Simulation summary

According to HSE06, Sn3Si8Ge (P31m) has a calculated widest DOS gap near the Fermi level E_F of 0.390 eV and a calculated highest occupied to lowest unoccupied eigenvalue gap of 0.390 eV.

According to LDA, ordered Hf0.5Zr0.5S2 (#164) has a calculated widest DOS gap near the Fermi level E_F of 0.553 eV and a calculated highest occupied to lowest unoccupied eigenvalue gap of 0.553 eV.

According to HSE06@PBE, neutral P_Al in ordered In0.5Al0.5P (#115) (32-atom cell) has a calculated widest DOS gap near the Fermi level E_F of 0.935 eV and a calculated highest occupied to lowest unoccupied eigenvalue gap of 0.754 eV. As measured, In0.5Al0.5P (alloy, F-43m) has a smallest direct gap of 2.61 eV (film, 6e+17 carriers per cm³, p-type cladding layer in laser structure, photoreflectance).

According to r²SCAN, neutral P_Sb in Al3PSb2 (#8) (30-atom cell) has a calculated widest DOS gap near the Fermi level E_F of 1.274 eV and a calculated highest occupied to lowest unoccupied eigenvalue gap of 1.274 eV.

At the PBE0@PBE level, neutral V_O (site 1 of 4) in Ga4CaO7 (#15) (24-atom cell) shows a calculated widest DOS gap near the Fermi level E_F of 4.379 eV and a calculated highest occupied to lowest unoccupied eigenvalue gap of 4.379 eV.

According to PBE0@PBE, AlB2N3 (#8) has a calculated widest DOS gap near the Fermi level E_F of 4.807 eV and a calculated highest occupied to lowest unoccupied eigenvalue gap of 4.807 eV.

At the PBE level, AlGaS3 (#2) shows a calculated widest DOS gap near the Fermi level E_F of 0.948 eV and a calculated highest occupied to lowest unoccupied eigenvalue gap of 0.948 eV.

According to PBEsol, F_O in AuCsO (#139) (8.33% F) has a calculated widest DOS gap near the Fermi level E_F of 0.759 eV and a calculated highest occupied to lowest unoccupied eigenvalue gap of 0.358 eV.